Calculations on BaWF6 (Fm-3m) with MS-PBEl (remark: doubtful: the average over energy may be far from the value at the Fermi level itself, and can even change the other way) yield a D(E) averaged from about 0.2 eV below to about 0.2 eV above E_F of 1.992 states/eV per atom.

With vdW-DF3-opt1, we obtain for PtCu₂Al (F4̄3m, #216) a D(E) averaged from about 0.2 eV below to about 0.2 eV above E_F of 0.315 states/eV per atom, an average electron speed at the Fermi level of 10.24 10⁵ m/s, a second-order elastic constant C11 of 172.6 GPa, a second-order elastic constant C12 of 185.3 GPa and a second-order elastic constant C44 of 90.34 GPa.

With PBEsol+SOC, we obtain for Re₂CoZn (P4mm, #99) a D(E) averaged from about 0.2 eV below to about 0.2 eV above E_F of 0.788 states/eV per atom, a highest spin magnetic moment among all atomic sites of 0.856 μ_B and a maximum absolute m_orb over all atomic sites of 0.078 μ_B.

With HSEsol, we obtain for NiAu₂In (P4/mmm, #123) a D(E) averaged from about 0.2 eV below to about 0.2 eV above E_F of 0.415 states/eV per atom and an average electron speed at the Fermi level of 7.320 10⁵ m/s.

Calculations on Au₂In₂Sb (P3̄m1, #164) with MS-B86bl (remark: doubtful) yield a D(E) averaged from about 0.2 eV below to about 0.2 eV above E_F of 0.371 states/eV per atom.

Calculations on TaZnSi₂ (P4/mmm, #123) with HSE06 hybrid DFT yield a D(E) averaged from about 0.2 eV below to about 0.2 eV above E_F of 0.500 states/eV per atom.

With BEEF-vdW, we obtain for InZnAs₂ (P2/m, #10) a D(E) averaged from about 0.2 eV below to about 0.2 eV above E_F of 0.377 states/eV per atom and an average electron speed at the Fermi level of 7.744 10⁵ m/s.

Calculations on Ru₅Ge (P2/m, #10) (uniaxial [010] strain of +2%) with r²SCAN+SOC yield a D(E) averaged from about 0.2 eV below to about 0.2 eV above E_F of 1.032 states/eV per atom, an energy difference ΔE with respect to the unstrained lattice of 4.089 meV atom⁻¹ and a stress along the uniaxial loading direction (positive for tension) of 4.895 GPa.